DFT results

* Ru4NiAl2Ge3 in Cm, no. 8: HSE12 (remark: doubtful: it includes the strain energy of another functional's geometry) energy of mixing from Ru4NiGe5 and Ru4NiAl5 in the C2/m structure -74.67 meV/atom